Calculated properties

## CuTi, (11-20) film, ≈8 Å thick, Ti → Al substitution at the outermost Ti sites
DFT-PBE results
mean distance to the nearest neighbour: 2.493 Å
height between the outermost atoms: 6.880 Å
distance from a replaced site to the nearest atom of the rest of the film: 2.617 Å

## B20 MnSi, (0 0 1) surface, 4.5 Å slab
DFT-PBEsol results
mean distance to the nearest neighbour: 2.335 Å
distance between the film's outermost nuclei: 3.000 Å
shortest distance between two atoms: 2.305 Å

## CrLi<sub>2</sub>O<sub>3</sub> (C2/c, no. 15), (0 0 1) surface, 4.7 Å slab
DFT-PBE results
mean distance to the nearest neighbour: 1.835 Å
distance between the film's outermost nuclei: 3.973 Å
shortest distance between two atoms: 1.720 Å

## hexagonal close-packed Tb, (0001) surface, 5.8 Å slab
DFT-PBE results
remark: not the ground state
mean distance to the nearest neighbour: 3.400 Å
distance between the film's outermost nuclei: 2.691 Å
shortest distance between two atoms: 3.400 Å

## t-HfO<sub>2</sub>, (1 0 0) surface, 8.8 Å slab
DFT (LDA) results
mean distance to the nearest neighbour: 2.034 Å
distance between the film's outermost nuclei: 7.193 Å
shortest distance between two atoms: 1.989 Å

## Sn, (110) film, ≈12 Å thick, Sn → In substitution at the outermost Sn sites
DFT-PBEsol results
mean distance to the nearest neighbour: 2.988 Å
height between the outermost atoms: 10.26 Å
distance from a replaced site to the nearest atom of the rest of the film: 3.016 Å

## ordered GeTe<sub>0.5</sub>Se<sub>0.5</sub> (R3m, no. 160), (11-20) surface, 8.1 Å slab
DFT-PBEsol results
mean distance to the nearest neighbour: 2.653 Å
distance between the film's outermost nuclei: 6.497 Å
shortest distance between two atoms: 2.560 Å

## RhAl, (110) film, about 8 Å thick, with Fe for the outermost Al
DFT-PBE results
mean distance to the nearest neighbour: 2.554 Å
height between the outermost atoms: 6.444 Å
distance from a replaced site to the nearest atom of the rest of the film: 2.612 Å

## L12 LaTl<sub>3</sub>, (1 1 1) surface, 8.3 Å slab
DFT-PBEsol results
mean distance to the nearest neighbour: 3.293 Å
distance between the film's outermost nuclei: 5.649 Å
shortest distance between two atoms: 3.248 Å

## B1 CdS, (1 1 0) surface, 9.5 Å slab
DFT-PBEsol results
mean distance to the nearest neighbour: 2.615 Å
distance between the film's outermost nuclei: 7.619 Å
shortest distance between two atoms: 2.576 Å

## LaNaNi<sub>2</sub>O<sub>4</sub> (Amm2, no. 38), (0 1 0) surface, 9.1 Å slab
DFT-PBE results
mean distance to the nearest neighbour: 1.965 Å
distance between the film's outermost nuclei: 7.600 Å
shortest distance between two atoms: 1.835 Å

## Al3P2As (P3m1), (11-20) surface, 9.8 Å film
DFT-PBEsol results
mean distance to the nearest neighbour: 2.360 Å
distance between the film's outermost nuclei: 8.509 Å
shortest distance between two atoms: 2.317 Å